Simulation summary

Hf2InN (P63/mmc)
functional: PBEsol
volume: 16.4 Å³ per atom

monoclinic Cd₂Sn₂AsBiSb₂ (#5)
functional: LDA
volume: 32.2 Å³ per atom

tetragonal Zr₄Ti₃NbGe₄ (#121)
functional: r²SCAN
volume: 18.2 Å³ per atom

orthorhombic Na₂CuAs (#63), +1% uniaxial strain parallel to [001]
functional: r²SCANh
volume: 20.8 Å³ per atom

rhombohedral Sc₂SnAs (#166)
functional: MS-PBEl
volume: 22.9 Å³ per atom

tetragonal V₃Pd₂ (#139)
functional: vdW-DF3-opt1
volume: 13.7 Å³ per atom

tetragonal TaNb₂Si₂ (#127)
functional: SOGGA11
volume: 16.0 Å³ per atom

trigonal MgHg₂Zn₃O₆ (#156)
functional: HSE06
volume: 13.5 Å³ per atom

hexagonal TiAl (#194)
functional: EAM (force field)
volume: 17.5 Å³ per atom

YAu2Mg2 (I4/mmm)
functional: HSE06
volume: 21.5 Å³ per atom

trigonal InAl₂N₃ (#164), +0.8% uniaxial strain parallel to [112̄0]
functional: SG4
volume: 9.7 Å³ per atom

orthorhombic NbNi₅ (#65)
functional: HSE03
volume: 11.5 Å³ per atom

tetragonal SrRhSn (#129), +2% uniaxial strain parallel to [110]
functional: HSE06
volume: 26.0 Å³ per atom

Rb2TeI6 (Fm-3m)
functional: r²SCAN
volume: 45.3 Å³ per atom

trigonal PbGe₈Si₃ (#156), at 1 gigapascals
functional: GFN1-xTB (tight binding)
volume: 24.7 Å³ per atom

hexagonal W₃Se₂Te₄ (#187)
functional: r²SCAN+rVV10
volume: 24.7 Å³ per atom

trigonal Zn₃SSe₂ (#156)
functional: HSE06
volume: 22.1 Å³ per atom

NaAg3ZrS4 (P-43m)
functional: rev-vdW-DF2
volume: 25.2 Å³ per atom

ScRhIn5 (P4/mmm)
functional: PET-OMAD-S (machine-learned potential)
volume: 21.3 Å³ per atom

monoclinic Ca₂Zn₄S₂TeSe₃ (#5)
functional: r²SCAN
volume: 26.2 Å³ per atom

Ga4PAs2Sb (P-4m2)
functional: r²SCAN+D3(BJ)
volume: 23.2 Å³ per atom

monoclinic Be₂SnGeSb₂As₂ (#5)
functional: HISS
volume: 23.4 Å³ per atom

orthorhombic PF₃ (#40), at 2 gigapascals
functional: LDA
volume: 13.5 Å³ per atom

tetragonal MgGe₂S₂Se (#139)
functional: HSE06
volume: 19.9 Å³ per atom